First-principles data

crystal; space group; system; functional; remark; result
nickel monoaluminide; Pm-3m, #221; V_Ni–P complex, P coordinated by 8 Al and 6 Ni; DFT (r2SCAN); -; "vibrational energy ħω of P in the fixed host (lowest of three modes) 28 meV; vibrational energy ħω of P in the fixed host (middle of three modes) 28 meV; vibrational energy ħω of P in the fixed host (highest of three modes) 28 meV"
tungsten; Im-3m, #229; phosphorus hopping between interstitial positions, at the highest-energy saddle point for 3D diffusion, P coordinated by 6 W; DFT (r2SCAN); -; "vibrational energy ħω of P in the fixed host (lower of two modes across the path) 62 meV; vibrational energy ħω of P in the fixed host (higher of two modes across the path) 74 meV"
titanium aluminide; P4/mmm, #123; phosphorus hopping between interstitial positions, highest saddle point for 3D diffusion, P coordinated by 3 Al and 3 Ti, host Al displaced from lattice sites; DFT (r2SCAN); run without spin, though r2SCAN would give the crystal moments; "vibrational energy ħω of P in the fixed host (lower of two modes across the path) 34 meV; vibrational energy ħω of P in the fixed host (higher of two modes across the path) 68 meV"
IrAl; Pm-3m; P trapped at a vacancy of Ir, P next to 8 Al and 6 Ir; DFT (r2SCAN); the real crystal is probably full of vacancies, unlike this ideal one; "vibrational energy ħω of P in the fixed host (lowest of three modes) 26 meV; vibrational energy ħω of P in the fixed host (middle of three modes) 26 meV; vibrational energy ħω of P in the fixed host (highest of three modes) 26 meV"
molybdenum; Im-3m, #229; P–vacancy complex, phosphorus with 14 Mo in its first coordination shell; DFT (r2SCAN); -; "vibrational energy ħω of P in the fixed host (lowest of three modes) 20 meV; vibrational energy ħω of P in the fixed host (middle of three modes) 20 meV; vibrational energy ħω of P in the fixed host (highest of three modes) 20 meV"